## NbMn intermetallic (R-3m)
TPSS results
D(E) averaged from about 0.2 eV below to about 0.2 eV above E_F: 0.972 states/eV per atom
mean Fermi speed: 4.549 10⁵ m/s

## In2AlAs3 (indium aluminum arsenide) (I-4m2), -3% [110] uniaxial strain
PBEsol results
remark: without LO-TO splitting
highest optical phonon frequency at Γ: 348 1/cm

## GeSi7 (P-43m), biaxial ε_∥ = -2.25%, (001) plane
LDA results
lowest optical phonon frequency at Γ (imaginary shown as negative): 98.90 1/cm

## Ti2N2O (Cc)
PBE results
remark: doubtful
hole effective mass m_h* harmonically averaged over directions: 1.430 m0

## rhombohedral LaAlO3 (R-3c), uniaxial ε_[11-20] = +2.25%, ε_⊥ = 0
MACE-MPA-0 (machine-learned potential) results
lowest optical phonon frequency at Γ (imaginary shown as negative): 33.98 1/cm

## CdSn5O6 (Pm)
LDA results
electron band mass: 0.52 m0

## wurtzite AlN (P6_3mc)
PBEsol results
lowest optical phonon frequency at Γ (imaginary shown as negative): 235.7 1/cm
average ε_∞: 4.563
direction-averaged n(0): 2.136
Δn (n_e − n_o): 0.054
measured: electronic permittivity = 4.6, refractive index = 2.15 (wurtzite, 300 K, infrared)

## Fe2AlO4 spinel (Fd-3m)
PBEsol results
atomic volume: 10 A^3/atom